r²SCAN with spin–orbit coupling predicts that AlHBr4 (C2/c) has a r2SCAN gap with SOC of 4.32 eV.
r²SCAN with spin–orbit coupling gives Ba3CeTh2N6 (C2/m) a r2SCAN gap with SOC of 0.20 eV.
r²SCAN with spin–orbit coupling predicts that ThH2Po (Pmmn) has a r2SCAN gap with SOC of 0.36 eV.
r²SCAN with spin–orbit coupling gives strontium tetraphosphate (Sr3P4O13) (P-1) a r2SCAN gap with SOC of 6.14 eV.
r²SCAN with spin–orbit coupling gives K2BaTa2O7 (I4/mmm) a r2SCAN gap with SOC of 2.57 eV.
r²SCAN with spin–orbit coupling predicts that C11H16ClNO3 (P-1) has a r2SCAN gap with SOC of 2.26 eV.
r²SCAN with spin–orbit coupling predicts that Na6HF5 (C2/m) has a r2SCAN gap with SOC of 6.00 eV.
r²SCAN with spin–orbit coupling predicts that Cd2SbBr (I-42d) has a r2SCAN gap with SOC of 0.83 eV.
r²SCAN with spin–orbit coupling predicts that In(NH3)(NH2)F2 (P21/c) has a r2SCAN gap with SOC of 4.26 eV.
r²SCAN with spin–orbit coupling predicts that K2HgSnTe2Se2 (Fmm2) has a r2SCAN gap with SOC of 1.15 eV.
r²SCAN with spin–orbit coupling predicts that Ba7AgGa5Se15 (P31c) has a r2SCAN gap with SOC of 2.48 eV.
r²SCAN with spin–orbit coupling gives K2Zn3SiAs4 (C222) a r2SCAN gap with SOC of 0.52 eV.